Simulation summary

compound  symmetry  method  remark  enthalpy of mixing ΔH_mix from the Amm2 end members Sn₅Si₃ and Pb₅Si₃ [meV atom⁻¹]
orthorhombic ordered Sn₀.₂₅Si₀.₇₅Pb  Amm2  DFT (PBEsol)  doubtful: the cell and its end members may not have kept one structure  30.08